| formula | system | theory | remark | axial ⁴⁷Ti hyperfine coupling b (A∥ = a + 2b) [MHz] |
|---|---|---|---|---|
| ferroelectric orthorhombic hafnium dioxide | titanium at the hafnium position (Ti_Hf), charge +1, spin 1/2, about C1 symmetry, nucleus: Ti with 7 O at 1.89 to 2.26 Å, part of the defect, 2.14 Å from the atom with the most spin | HSE | transition-metal guests' couplings missed their lab check; a lower, rearranged state exists; the electron may be partly the host's own; the orbital term is left out, and may be large | -0.27 |
| w-aluminum nitride | scandium–titanium defect pair (Sc_Al–Ti_Al), charge 0, spin 1/2, about Cs symmetry, nucleus: Ti with 4 N at 1.96 to 2.04 Å, part of the defect and with the most spin | r²SCAN on HSE06 geometries | transition-metal guests' couplings missed their lab check; the orbital term is left out, and may be large; in a test radical the isotropic part was over 25% off the all-electron value | 12.0 |
| 4H-silicon carbide | sulfur–titanium defect pair (S_C–Ti_Si), 4H polytype, charge +1, spin 1/2, on the quasi-cubic site of C and the quasi-cubic site of Si, about Cs symmetry, nucleus: Ti with 4 C at 1.97 to 2.40 Å, 1 S at 2.39 Å and 1 Si at 2.64 Å, part of the defect and with the most spin | r²SCAN on HSE06 geometries | transition-metal guests' couplings missed their lab check; not fully relaxed; the orbital term is left out, and may be large; in a test radical the isotropic part was over 25% off the all-electron value | 10.1 |
| baddeleyite (zirconium oxide) | nitrogen–titanium defect pair (N_O–Ti_Zr), charge 0, spin 1/2, on the O site with 3 Zr at a mean 2.09 Å, about C1 symmetry, nucleus: Ti with 6 O at 1.86 to 2.35 Å and 1 N at 1.96 Å, part of the defect, 1.96 Å from the atom with the most spin | HSE | transition-metal guests' couplings missed their lab check; this charge is never the stable one; the orbital term is left out, and may be large | -0.39 |
| periclase (magnesia) | titanium–vacancy defect pair (Ti_Mg–V_Mg), charge -1, spin 1/2, about Cs symmetry, nucleus: Ti with 6 O at 1.95 to 2.17 Å, part of the defect and with the most spin | PBEsol on HSE06 geometries | transition-metal guests' couplings missed their lab check; the orbital term is left out, and may be large | 16.0 |